Computed values

* amorphous Ga-Zn mixed oxide with a molar Ga-to-Zn ratio of 2:1, Ga atom (neighbours O at 1.87, 1.88 and 1.93 Å; nearest metal Zn at 2.83 Å; 1.86 Å from the defect) with the most spin in its sphere at an O vacancy (charge +1; the missing O was bonded to 2 Ga and 1 Zn; nearest metals Ga at 1.9 Å, Zn at 2.2 Å, Ga at 2.7 Å, Ga at 3.1 Å and Ga at 3.3 Å): HSE06 on r2SCAN geometries (remark: not checked against measurements; a learned potential made the glass; this method's Ga and In couplings were 30 to 70% too small in two measured radicals; the isotropic part lacks core polarization; this form is never the stable one in HSE06) isotropic component of the ⁶⁹Ga hyperfine coupling tensor 3000 MHz, ⁶⁹Ga principal HFCC (smallest in magnitude) 2927 MHz, intermediate-magnitude ⁶⁹Ga A-tensor principal component 2929 MHz, principal ⁶⁹Ga hyperfine coupling constant of largest magnitude 3144 MHz
* amorphous In-Ga-Zn oxide (In:Ga:Zn = 1:4:1), Ga atom (neighbours O at 1.88, 1.90 and 1.98 Å; H at 2.16 Å; nearest metal Ga at 2.64 Å; 1.57 Å from the defect) at an O vacancy with one H 2.2 Å away (charge 0; as H on metal; the missing O was bonded to 3 Ga; the metals nearest to the vacant site are Ga at 1.6 Å, Ga at 1.7 Å, Ga at 2.4 Å, Ga at 3.7 Å and Ga at 3.7 Å): LAK on r2SCAN geometries (remark: not checked against measurements; a learned potential made the glass; the isotropic part lacks core polarization; this form is never the stable one in HSE06) isotropic component of the ⁶⁹Ga hyperfine coupling tensor 1700 MHz, ⁶⁹Ga principal HFCC (smallest in magnitude) 1646 MHz, intermediate-magnitude ⁶⁹Ga A-tensor principal component 1655 MHz, principal ⁶⁹Ga hyperfine coupling constant of largest magnitude 1800 MHz
* amorphous InGaZnO4 cooled from the melt at 3 K/ps, Ga atom (neighbours O at 1.85, 1.92 and 1.94 Å; nearest metal Ga at 2.99 Å; 3.69 Å from the defect) with the most spin in its sphere at an O vacancy holding one H (charge 0; as H on metal; the missing O was bonded to 1 In and 2 Ga; nearest metals Ga at 1.8 Å, Ga at 2.2 Å, In at 2.4 Å, In at 3.2 Å and In at 3.7 Å): LAK on r2SCAN geometries (remark: not checked against measurements; a learned potential made the glass; it may ionize in a larger cell; the isotropic part lacks core polarization; this form is never the stable one in HSE06) isotropic component of the ⁶⁹Ga hyperfine coupling tensor 4175 MHz, ⁶⁹Ga principal HFCC (smallest in magnitude) 4105 MHz, intermediate-magnitude ⁶⁹Ga A-tensor principal component 4107 MHz, principal ⁶⁹Ga hyperfine coupling constant of largest magnitude 4313 MHz
* amorphous phase of In-Ga-Zn-O with 4:2:3 cation stoichiometry, Ga atom (neighbours O at 1.82 and 1.97 Å; H at 1.68 Å; nearest metal Zn at 2.76 Å; 1.68 Å from the defect) with the most spin in its sphere at an O vacancy holding one H (charge 0; as H on metal; the missing O was bonded to 1 In, 1 Ga and 1 Zn; nearest metals Ga at 2.1 Å, Zn at 2.2 Å, In at 2.5 Å, Zn at 3.0 Å and Zn at 3.5 Å): HSE06 on r2SCAN geometries (remark: not checked against measurements; a learned potential made the glass; it may ionize in a larger cell; this method's Ga and In couplings were 30 to 70% too small in two measured radicals; the isotropic part lacks core polarization; this form is never the stable one in HSE06) isotropic component of the ⁶⁹Ga hyperfine coupling tensor 2857 MHz, ⁶⁹Ga principal HFCC (smallest in magnitude) 2778 MHz, intermediate-magnitude ⁶⁹Ga A-tensor principal component 2781 MHz, principal ⁶⁹Ga hyperfine coupling constant of largest magnitude 3012 MHz
* amorphous phase of In-Ga-Zn-O with 2:3:1 cation stoichiometry, Ga atom (neighbours O at 1.82, 1.86 and 1.87 Å; nearest metal Zn at 2.97 Å; 1.9 Å from the defect) with the most spin in its sphere at an O vacancy holding one H (charge 0; as H on metal; the missing O was bonded to 1 In, 2 Ga and 1 Zn; nearest metals Ga at 1.9 Å, Zn at 2.1 Å, Ga at 2.5 Å, In at 2.7 Å and Ga at 3.3 Å): HSE06 on r2SCAN geometries (remark: not checked against measurements; a learned potential made the glass; it may ionize in a larger cell; this method's Ga and In couplings were 30 to 70% too small in two measured radicals; the isotropic part lacks core polarization; this form is never the stable one in HSE06) isotropic component of the ⁶⁹Ga hyperfine coupling tensor 1600 MHz, ⁶⁹Ga principal HFCC (smallest in magnitude) 1548 MHz, intermediate-magnitude ⁶⁹Ga A-tensor principal component 1552 MHz, principal ⁶⁹Ga hyperfine coupling constant of largest magnitude 1698 MHz
* amorphous Ga-Zn mixed oxide with a molar Ga-to-Zn ratio of 1:5, Ga atom (neighbours O at 1.83, 1.83, 1.89 and 1.90 Å; nearest metal Ga at 3.15 Å; 4.43 Å from the defect) at an O vacancy holding one H (charge 0; as H on metal; the missing O was bonded to 2 Ga and 1 Zn; nearest metals Ga at 1.8 Å, Ga at 1.8 Å, Zn at 1.9 Å, Zn at 3.3 Å and Zn at 3.4 Å): HSE06 on r2SCAN geometries (remark: not checked against measurements; a learned potential made the glass; it may ionize in a larger cell; this method's Ga and In couplings were 30 to 70% too small in two measured radicals; the isotropic part lacks core polarization; this form is never the stable one in HSE06) isotropic component of the ⁶⁹Ga hyperfine coupling tensor 42.8 MHz, ⁶⁹Ga principal HFCC (smallest in magnitude) 41.3 MHz, intermediate-magnitude ⁶⁹Ga A-tensor principal component 41.7 MHz, principal ⁶⁹Ga hyperfine coupling constant of largest magnitude 45.4 MHz
* amorphous Ga-Zn mixed oxide with a molar Ga-to-Zn ratio of 5:1, Ga atom (neighbours O at 1.87, 1.89, 1.99, 2.04 and 2.09 Å; nearest metal Ga at 2.80 Å; 2.22 Å from the defect) at an O vacancy holding two H (charge +1; as two H on metals; the missing O was bonded to 2 Ga and 1 Zn; nearest metals Ga at 1.8 Å, Ga at 2.2 Å, Zn at 2.3 Å, Ga at 2.9 Å and Ga at 3.2 Å): r²SCAN (remark: a learned potential made the glass; the structure isn't a minimum in HSE06; this method's Ga and In couplings were 30 to 70% too small in two measured radicals; the isotropic part lacks core polarization; this form is never the stable one in HSE06) isotropic component of the ⁶⁹Ga hyperfine coupling tensor -11.3 MHz, ⁶⁹Ga principal HFCC (smallest in magnitude) -8.3 MHz, intermediate-magnitude ⁶⁹Ga A-tensor principal component -12.4 MHz, principal ⁶⁹Ga hyperfine coupling constant of largest magnitude -13.3 MHz
* glassy Ga2O3, Ga atom (neighbours O at 1.85, 1.87, 1.88 and 1.88 Å; nearest metal Ga at 2.81 Å; 3.2 Å from the defect) at an O vacancy holding one H (charge 0; as H on metal; the missing O was bonded to 3 Ga; nearest metals Ga at 1.9 Å, Ga at 2.2 Å, Ga at 2.3 Å, Ga at 3.0 Å and Ga at 3.5 Å): r²SCAN (remark: not checked against measurements; a learned potential made the glass; this method's Ga and In couplings were 30 to 70% too small in two measured radicals; the isotropic part lacks core polarization; this form is never the stable one in HSE06) isotropic component of the ⁶⁹Ga hyperfine coupling tensor 28.1 MHz, ⁶⁹Ga principal HFCC (smallest in magnitude) 24.8 MHz, intermediate-magnitude ⁶⁹Ga A-tensor principal component 25.4 MHz, principal ⁶⁹Ga hyperfine coupling constant of largest magnitude 34.1 MHz
* amorphous Ga-Zn mixed oxide with a molar Ga-to-Zn ratio of 1:1, Ga atom (neighbours O at 1.83, 1.85, 1.86 and 1.88 Å; nearest metal Ga at 3.02 Å; 4.72 Å from the defect) at an O vacancy holding one H (charge 0; as H on metal; the missing O was bonded to 2 Ga and 2 Zn; nearest metals Zn at 1.8 Å, Ga at 2.1 Å, Zn at 2.6 Å, Ga at 2.8 Å and Zn at 3.1 Å): r²SCAN (remark: not checked against measurements; a learned potential made the glass; it may ionize in a larger cell; this method's Ga and In couplings were 30 to 70% too small in two measured radicals; the isotropic part lacks core polarization; this form is never the stable one in HSE06) isotropic component of the ⁶⁹Ga hyperfine coupling tensor 115 MHz, ⁶⁹Ga principal HFCC (smallest in magnitude) 114 MHz, intermediate-magnitude ⁶⁹Ga A-tensor principal component 114 MHz, principal ⁶⁹Ga hyperfine coupling constant of largest magnitude 119 MHz
* amorphous In-Ga mixed oxide with a molar In-to-Ga ratio of 1:5, Ga atom (neighbours O at 1.95, 1.96, 1.99 and 2.02 Å; nearest metal Ga at 2.99 Å; 1.83 Å from the defect) with the most spin in its sphere at an O vacancy holding one H (charge 0; as H on metal; the missing O was bonded to 3 Ga; nearest metals Ga at 1.8 Å, Ga at 2.1 Å, Ga at 2.1 Å, In at 3.2 Å and Ga at 3.4 Å): LAK on r2SCAN geometries (remark: not checked against measurements; a learned potential made the glass; it may ionize in a larger cell; the isotropic part lacks core polarization; this form is never the stable one in HSE06) isotropic component of the ⁶⁹Ga hyperfine coupling tensor 1907 MHz, ⁶⁹Ga principal HFCC (smallest in magnitude) 1854 MHz, intermediate-magnitude ⁶⁹Ga A-tensor principal component 1856 MHz, principal ⁶⁹Ga hyperfine coupling constant of largest magnitude 2011 MHz
* amorphous In-Ga mixed oxide with a molar In-to-Ga ratio of 1:1, Ga atom (neighbours O at 1.84, 1.86 and 1.92 Å; H at 1.57 Å; nearest metal Ga at 3.25 Å; 1.57 Å from the defect) at an O vacancy holding one H (charge 0; as H on metal; the missing O was bonded to 3 In and 1 Ga; nearest metals Ga at 2.1 Å, In at 2.5 Å, In at 2.7 Å, In at 3.2 Å and In at 3.2 Å): r²SCAN (remark: not checked against measurements; a learned potential made the glass; this method's Ga and In couplings were 30 to 70% too small in two measured radicals; the isotropic part lacks core polarization; this form is never the stable one in HSE06) isotropic component of the ⁶⁹Ga hyperfine coupling tensor 106 MHz, ⁶⁹Ga principal HFCC (smallest in magnitude) 99.0 MHz, intermediate-magnitude ⁶⁹Ga A-tensor principal component 100 MHz, principal ⁶⁹Ga hyperfine coupling constant of largest magnitude 119 MHz
* amorphous In-Ga mixed oxide with a molar In-to-Ga ratio of 3:1, Ga atom (neighbours O at 1.82, 1.82 and 1.95 Å; nearest metal In at 3.05 Å; 1.74 Å from the defect) with the most spin in its sphere at an O vacancy (charge +1; the missing O was bonded to 2 In and 1 Ga; nearest metals Ga at 1.7 Å, In at 2.3 Å, In at 2.4 Å, In at 3.1 Å and Ga at 3.5 Å): HSE06 on r2SCAN geometries (remark: not checked against measurements; a learned potential made the glass; this method's Ga and In couplings were 30 to 70% too small in two measured radicals; the isotropic part lacks core polarization; this form is never the stable one in HSE06) isotropic component of the ⁶⁹Ga hyperfine coupling tensor 1750 MHz, ⁶⁹Ga principal HFCC (smallest in magnitude) 1679 MHz, intermediate-magnitude ⁶⁹Ga A-tensor principal component 1681 MHz, principal ⁶⁹Ga hyperfine coupling constant of largest magnitude 1890 MHz
* amorphous phase of In-Ga-Zn-O with 1:1:2 cation stoichiometry, Ga atom (neighbours O at 1.82, 1.88 and 1.91 Å; nearest metal Zn at 2.89 Å; 4.85 Å from the defect) with the most spin in its sphere at an O vacancy (charge +1; the missing O was bonded to 2 Ga and 1 Zn; nearest metals Ga at 1.9 Å, Zn at 2.3 Å, Ga at 2.4 Å, Zn at 3.1 Å and Ga at 3.5 Å): r²SCAN (remark: not checked against measurements; a learned potential made the glass; this method's Ga and In couplings were 30 to 70% too small in two measured radicals; the isotropic part lacks core polarization; this form is never the stable one in HSE06) isotropic component of the ⁶⁹Ga hyperfine coupling tensor 1947 MHz, ⁶⁹Ga principal HFCC (smallest in magnitude) 1886 MHz, intermediate-magnitude ⁶⁹Ga A-tensor principal component 1888 MHz, principal ⁶⁹Ga hyperfine coupling constant of largest magnitude 2068 MHz
* amorphous phase of In-Ga-Zn-O with 1:3:2 cation stoichiometry, Ga atom (neighbours O at 1.88, 1.88 and 1.90 Å; nearest metal Zn at 2.98 Å; 2.13 Å from the defect) with the most spin in its sphere at an O vacancy holding one H (charge 0; as H on metal; the missing O was bonded to 2 Ga and 1 Zn; nearest metals Ga at 2.0 Å, Zn at 2.0 Å, Ga at 2.1 Å, Ga at 3.4 Å and Zn at 3.9 Å): LAK on r2SCAN geometries (remark: not checked against measurements; a learned potential made the glass; the isotropic part lacks core polarization; this form is never the stable one in HSE06) isotropic component of the ⁶⁹Ga hyperfine coupling tensor 4061 MHz, ⁶⁹Ga principal HFCC (smallest in magnitude) 3971 MHz, intermediate-magnitude ⁶⁹Ga A-tensor principal component 3972 MHz, principal ⁶⁹Ga hyperfine coupling constant of largest magnitude 4240 MHz
* amorphous phase of In-Ga-Zn-O with 1:2:1 cation stoichiometry, Ga atom (neighbours O at 1.94, 1.94, 2.00 and 2.09 Å; nearest metal Zn at 2.90 Å; 1.97 Å from the defect) with the most spin in its sphere at an O vacancy with two H 2.4 and 2.7 Å away (charge +1; as H2; the missing O was bonded to 1 In, 1 Ga and 1 Zn; the metals nearest to the vacant site are Ga at 2.0 Å, Zn at 2.0 Å, In at 2.9 Å, Ga at 3.1 Å and Ga at 3.2 Å): LAK on r2SCAN geometries (remark: not checked against measurements; a learned potential made the glass; the isotropic part lacks core polarization; this form is never the stable one in HSE06) isotropic component of the ⁶⁹Ga hyperfine coupling tensor 2074 MHz, ⁶⁹Ga principal HFCC (smallest in magnitude) 2001 MHz, intermediate-magnitude ⁶⁹Ga A-tensor principal component 2002 MHz, principal ⁶⁹Ga hyperfine coupling constant of largest magnitude 2219 MHz